diamond cubic Si in #227, substitutional Te dopant (Te_Si), charge 0, atom: Te with 4 Si at 2.64 to 2.68 Å, part of the defect by r2SCAN ΔSCF (remark: such values missed their lab check, which had only other elements; one k-point can split like atoms by about 0.3 eV; less sure, as charge may have moved towards the hole) => core-level Te 3d binding-energy shift (relative to Te on Si's site at charge +2) -1.23 eV, final-state (screening) part of the Te 3d shift (relative to Te on Si's site at charge +2) -0.17 eV